OSG (SiCOH) with one methyl group per three Si atoms (modeled as Si30C10O55H30), one NH3 molecule, bottleneck of one cell, d(center–nearest atom) = 1.25 Å in the unperturbed host, guest–host d_min = 2.10 Å for H···O
functional: transition-state theory on r2SCAN+rVV10
remark: not checked against measurements; the glass is a bond-switching model; may hold only below about 10^5 Pa; a lower path may be missing; uncertain by an order of magnitude or more; a real film may be far more permeable
decimal logarithm of the permeability P (mol m⁻¹ s⁻¹ Pa⁻¹) of that simulation cell in the dilute-gas limit at 25 °C: -22.0

an isolated pair of neutral Na and Al atoms, lowest electronic state found, relative to the separate atoms
functional: scalar-relativistic r2SCAN
remark: not checked against measurements
pair potential V(r) at r = 0.8 Å: 93.70 eV
pair potential V(r) at r = 0.9 Å: 57.32 eV
pair potential V(r) at r = 1 Å: 36.46 eV
pair potential V(r) at r = 1.1 Å: 24.20 eV
pair potential V(r) at r = 1.2 Å: 16.74 eV
pair potential V(r) at r = 1.3 Å: 12.01 eV

5-atom Ni nucleus on a Ta(110) substrate, lowest-energy structure found, unreacted with the surface
functional: r2SCAN+rVV10
remark: this method missed its lab check
energy per atom to break the cluster up completely into isolated adatoms on the surface: 0.08 eV
E_(N−1) + E1 − EN (adsorbed clusters and isolated adatom): 0.09 eV
energy per metal atom referenced to the bulk phase of the metal: -0.19 eV
binding energy per atom relative to free atoms (positive = bound): 5.04 eV
dissociation energy into adsorbed 3-atom and 2-atom clusters: 0.13 eV

reaction Rh(cod)(Cp)* → Rh(cyclo[CH2CH2CHCHCH2CHCHCH])(Cp)* + H* on Rh(111), cod: 1,5-cyclooctadiene
functional: harmonic transition-state theory on optB88-vdW//rev-vdW-DF2
remark: the same calculation in rev-vdW-DF2 missed its lab check on barriers; a bond is so stretched that an adsorbate may be little more than its pieces
log10 of the reverse rate constant in s⁻¹ at 300 °C, per site at unit coverages: -6.4

tetragonal MgF2, point defect Cu_i, growth conditions chosen to minimise the dopant's formation energy, Cu chemical potential 0 eV referenced to the element
functional: r2SCAN with HSE06 band edges
remark: a lower state may be missing; not checked against measurements
charge-state +1 formation energy (EF at the VB maximum): -1.49 eV
charge-state 0 formation energy (EF at the VB maximum): 6.22 eV
charge-state -1 formation energy (EF at the VB maximum): 13.97 eV
formation energy with the Fermi level at midgap: 3.24 eV

PtSbSe (No. 198), r2SCAN-relaxed structure
functional: DFT-r2SCAN
ρ₀λ product (constant mean free path approximation): 21.5 ×10⁻¹⁶ Ω m²

4H-SiC (P63mc) with N on 2.78% of the Si sites (1.3×10²¹ cm⁻³), periodic array of neutral dopants, site beside 4 C (quasi-cubic), at the undoped r2SCAN lattice, site symmetry m, no spin-orbit coupling
functional: DFT-r2SCAN
remark: not checked against measurements; another form is close in energy, and other methods may prefer it; the valence band edge is ill-defined
shift of the lowest minority-spin VBM-derived level upon doping: -0.328 eV
share of the valence-band-edge spectral weight in its lowest-energy split component (minority spin): 17 %
doping-induced valence-band-edge shift ΔEv for the second-lowest split component (minority spin): 0.004 eV
minority-spin spectral weight of the second-lowest level of the split valence band edge: 48 %
shift on doping of the third-lowest level into which the valence band edge splits (minority spin): 0.617 eV
spectral weight of the third-lowest level into which the valence band edge splits (minority spin): 24 %

face-centered cubic Ir, point defect P_Ir
functional: DFT-PBEsol
remark: this method missed its lab check
relaxation volume: -0.5 Å^3
biaxial strain coefficient of the formation energy, (111) plane, tensile strain positive: 20 meV/%
lowest slope of formation energy vs. tensile strain among defect orientations, uniaxial stress along [100]: -13 meV/%
rate of change of the formation energy with uniaxial-stress tensile strain along [100], highest value over orientations: 15 meV/%

decomposition of surface-bound W(CH3C(CH2)(CH3)N) to adsorbed W and adsorbed CH3C(CH2)(CH3)N on tungsten (110)
functional: harmonic transition-state theory on RPBE//rev-vdW-DF2
remark: the saddle is mainly another motion than the bond's breaking
log10 kf(200 °C) in s⁻¹: 10.4
log10 kf(300 °C) in s⁻¹: 10.8
log10 kf(400 °C) in s⁻¹: 11.0
log10 of the reverse rate constant in s⁻¹ at 300 °C, per site at unit coverages: 8.8

hydrogen interstitial in low-density a-InGaZnO4 with a density of 5.24 g cm⁻³, sample #6 (168 atoms), Fermi level at the CBM, relative to ½H2
functional: DD-PBE0
remark: a learned potential made the glass; not checked against measurements; includes a lasting rearrangement of the glass
formation energy of a hydroxyl with two nearby trapped electrons at the most stable site in charge state -1: -0.68 eV

H interstitial in an amorphous In-Ga mixed oxide (In:Ga = 1:5 by moles of metal), 180-atom supercell, sample 4
functional: r2SCAN + transition-state theory
remark: a learned potential made the glass; the activation energy is too high, to judge by measurements
Arrhenius activation energy of the defect diffusivity (q = +1, 100–400 °C): 1.28 eV
log₁₀(D₀ / cm² s⁻¹) for charge state +1, 100–400 °C: -1.5

O vacancy with added H near the interface of nitrided SiO2 on the polar faces of 4H-SiC, 0.9 Å into the amorphous SiO2 from interface 1, the Si face, (0001), of 4H-SiC against nitrided SiO2
functional: HISS
remark: one site in one model; shallow levels aren't counted; probably a metastable form
equilibrium charge state for EF = E_VBM of 4H-SiC: 3 e
q at EF = E_CBM (4H-SiC): -1 e